First-principles data

Task: estimate the DFT (r2SCAN) result for BiCuP2O8 [P21/m, #11].
Answer: energy of formation -1.77 eV/atom

Q: What does HSE06 with spin–orbit coupling give for electron carriers in InCa3P3 [Pnma, #62]?
A: The highest power factor over relaxation time (with a coefficient of at least 100 microvolt per K, 300 K) is 5.6 ×10¹⁰ W/(m K² s).